DFT results

Calculations on Cu substituting for Si in Zn2SiO4-V (space group Imma) (1 in 4) with r²SCAN yield a computed maximum bandgap in the neighbourhood of the Fermi energy of 2.296 eV and a computed energy of the lowest unoccupied state relative to the highest occupied state of 0.000 eV. In experiments on undoped Zn2SiO4 (willemite, R-3), the band gap is 5.4 eV.
With TASK, we obtain for Ga on the Si site (GaSi) in monoclinic CaZrSi$_{2}$O$_{7}$ (space group C2, monoclinic) (1/6 substitution) a computed maximum bandgap in the neighbourhood of the Fermi energy of 5.566 eV and a computed energy of the lowest unoccupied state relative to the highest occupied state of 0.644 eV.